First-principles data

- α-cristobalite SiO2(101) with 4.9 F per nm², N atom (in C2H6N; bonded to 2 C, and to Si of the surface) of reacted ZrCp(NMe2)3 (split into C9H17FN2Zr (with F from the slab, with no bond to the surface) and C2H6N (on Si)), coverage 0.61 per nm²: PBEsol ΔSCF on r2SCAN+rVV10 geometries (remark: its lab check passed, but had no case like this; other products may be lower) N 1s core ionization energy (relative to the vacuum level of the surface with no adsorbate, calibrated using one experimental peak) 404.64 eV